Computed values

crystal, system, theory, remark, largest ∠Cl–Mo–H [°], H–Mo–H angle [°]
gaseous MoH2Cl4, name: tetrachlorodihydridomolybdenum, ωB97X-D3(BJ), the neutral has a lower form, 137, 57